First-principles data

When AlC2Cr2Ti (P63/mmc, No. 194) is calculated with HSE06 (remark: doubtful), the G_Hill is 115.6 GPa, the VRH Young's modulus is 280.1 GPa, the elastic tensor component C11 is 357.7 GPa, the elastic tensor component C12 is 102.7 GPa, the elastic tensor component C13 is 59.30 GPa and the elastic tensor component C33 is 308.9 GPa. Experimentally, AlC2Cr2Ti (P63/mmc) has a shear modulus of 133 GPa (ceramic) and a Young's modulus of 315 GPa (ceramic).

When Fe2Mn2Pd3 (R3m) is calculated with MACE-MPA-0 (machine-learned potential) (remark: not the ground state), the G_Hill is 46.61 GPa, the VRH Young's modulus is 122.7 GPa, the elastic tensor component C11 is 190.7 GPa, the elastic tensor component C12 is 72.63 GPa, the elastic tensor component C13 is 60.50 GPa and the elastic tensor component C33 is 234.3 GPa.